crystal; symmetry; case; theory; remark; result
amorphous SiO₂ slab terminated by 4.1 F per nm²; -; MoCl5 adsorbed, 1.45 nm² supercell; transition-state theory on HSE06-D3(BJ)//r²SCAN+rVV10; "not checked against measurements; one patch of a glass that a learned potential made; the slab has a lower form"; "Arrhenius activation energy of molecular desorption at 250 °C 0.77 eV; log10 of the molecular desorption rate constant in s⁻¹ at 150 °C 8.0; log10 of the molecular desorption rate constant in s⁻¹ at 250 °C 9.7; log10 of the molecular desorption rate constant in s⁻¹ at 350 °C 10.9; log10 of the molecular desorption rate constant in s⁻¹ at 450 °C 11.8"
4H-SiC; P63mc; P on C's site next to P on Si's site, 4H polytype, charge 0, on the C site with 4 Si at 1.88 to 1.90 Å and the Si site with 4 C at 1.88 to 1.89 Å, atom: P with 3 C at 1.81 to 1.82 Å, 1 P at 2.40 Å and 3 Si at 2.54 to 2.55 Å, part of the defect; r²SCAN; -; net Bader charge on P in the ground state 1.37 e
pristine (100) facet of Cu; -; ordered monolayer of the phosphonic acid C8H19O3P (R-PO(OH)2 → RPO3* + H2, R = octyl), molecular coverage 4.51 nm⁻², 2 per periodic cell; optB88-vdW on rev-vdW-DF2 geometries; "this kind of calculation missed its lab check; such changes were mostly too negative; noisy by about 0.05 eV"; ΔΦ 0.03 eV
amorphous Si₃N₄ surface with 4.3 NH₂ nm⁻² and 4.3 NH nm⁻²; -; "reaction C5H7O2* + H2 → Hacac + H* at a full inhibitor layer of acetylacetone (enol) (bound by Hacac + NH2* → C5H7O2* + NH3; 3.4 per nm²), lateral cell area 1.16 nm², under 10 Pa of gas"; transition-state theory on r²SCAN+rVV10; "this method missed its lab check on layers' densities and losses; a higher saddle may lie on the way; its edge-sharing tetrahedra may be unusually reactive; one patch of a glass that a learned potential made; the loss may only thin the layer; the slab has a lower form"; "log10(r_net / s⁻¹) per site at 150 °C, competing reactions neglected -21.0; log10(r_net / s⁻¹) per site at 250 °C, competing reactions neglected -16.5; log10(r_net / s⁻¹) per site at 350 °C, competing reactions neglected -13.4; log10(r_net / s⁻¹) per site at 450 °C, competing reactions neglected -11.2"
dissociative ionization of gaseous SnF₂(OH)₂ to SnF₂(OH)⁺ + OH + 2e⁻ by electron impact; -; -; CCSD(T)//ωB97X-D3(BJ); not checked against measurements; 0 K thermochemical limit for the reaction 13.16 eV
reaction Ni(PF₃)₄(g) + e⁻ → Ni(PF₃)₃(g) + PF₃⁺(g) + 2e⁻; -; -; PBE0-D3(BJ)//ωB97X-D3(BJ); not checked against measurements; 0 K thermochemical limit for the reaction 12.76 eV
gas-phase reaction cymene → cyclo[C(C(CH3)2)CHCHC(CH3)CHCH] + H; -; cymene: p-cymene; a collision-limit estimate on ωB97M-V//PBE0-D3(BJ) with Lindemann falloff; not checked against measurements; log k upper limit (base 10, k in s⁻¹) at 300 °C and 100 Pa N₂ -16.0
amorphous form of In₂O₃; -; H on metal at an O vacancy holding one H (charge +1); HSE06 on r²SCAN geometries; "such values missed their lab check, which had only other elements; a learned potential made the glass; some sites include a lasting rearrangement of the glass"; "mean magnitude of the ²H quadrupolar coupling constant C_Q over 12 sites 0.047 MHz; lower end of the range of ²H C_Q magnitudes at 12 sites 0.027 MHz; magnitude of the ²H NQCC C_Q, highest of 12 sites 0.067 MHz; site-to-site variation in the absolute ²H quadrupole coupling constant C_Q (1σ, 12 sites) 0.011 MHz"
amorphous form of InGaZnO₄; -; "O atom (neighbours Ga at 2.03 Å (which has 5 O), Ga at 2.07 Å (5 O), In at 2.08 Å (5 O), In at 2.20 Å (6 O); 2.53 Å from the defect) at an O vacancy holding two H (charge +1; as two H on metals; the missing O was bonded to 3 In and 1 Zn; nearest metals Zn at 1.7 Å, In at 2.3 Å, In at 2.3 Å, In at 2.5 Å and Zn at 3.0 Å)"; LAK on r²SCAN geometries; "a learned potential made the glass; the structure isn't a minimum in HSE06; this form is never the stable one in HSE06"; "s contribution to the local spin moment in the PAW sphere 0.002 electrons; spin-up minus spin-down p occupancy of the atom's PAW sphere 0.056 electrons"
gas-phase bond fission of InCl₂(PH₃) yielding InCl(PH₃) + Cl; -; -; ωB97M-V//ωB97X-D3(BJ); not checked against measurements; energy required to break the bond at T = 0 K 2.13 eV
the aqueous cleavage of the Si-F bond of Si(OH)3-F by water (helped by HF); -; 3 further explicit waters, etchant at 1 mol/L, associative path; DLPNO-CCSD(T)/CBS//B3LYP-D4 plus ωB97M-V/SMD solvation; "this method missed its lab check; the change with temperature is unreliable"; decadic logarithm of the Eyring–Polanyi rate per bond in s⁻¹ at 80 °C with etchant at 1 mol dm⁻³ -2.0
interstitial oxygen just below the aluminum-terminated (110) surface of Al₃Ta; -; O coverage of 1.4 atoms/nm², most favorable site at most 2.15 Å beneath the surface; rev-vdW-DF2; -; "z(O) − z(top atoms of clean surface) -1.64 Å; closest oxygen–aluminum contact distance 1.85 Å; closest oxygen–tantalum contact distance 2.08 Å; O Bader charge -1.79 e"
N on O's site in amorphous In-Ga-Zn oxide (In:Ga:Zn = 3:1:2); -; at an O site originally bonded to In at 2.03 Å, In at 2.05 Å, In at 2.08 Å; DD-PBE0; "a learned potential made the glass; not checked against measurements, and a related check on crystals missed; one site in one model"; "(+1/-1) charge transition level below the CBM 1.24 eV; (+1/-1) charge transition level above the VBM 1.77 eV"
AlN with 50% cation-site Sc doping in the layered-hexagonal (h-BN-type) phase, layers held planar; -; Al₂₄Sc₂₄N₄₈ SQS supercell, one configuration, coherent with wurtzite (0001) at +2% biaxial strain; r²SCAN+rVV10; -; "effective CN of Al 4.3; average length of bonds to Al 1.963 Å; effective CN of Sc 4.8; average length of bonds to Sc 2.111 Å; effective CN of N 4.4; average length of bonds to N 2.029 Å"
gaseous PtO; -; name: platinum monoxide; B2GP-PLYP-D3(BJ)//ωB97X-D3(BJ); the singlet is spin-contaminated, so the true gap is probably about twice this; relative electronic energy of the singlet (triplet = 0) 0.29 eV
H_i in a-In-Ga-Zn-O (In:Ga:Zn = 2:2:1); -; electron chemical potential at the CBM, ½H₂ as the reservoir; HSE06; "a learned potential made the glass; not checked against measurements; some of its traps are shallow in r2SCAN, and may ionise in a larger cell"; standard deviation of the defect formation energy across sites (q = -1) 0.47 eV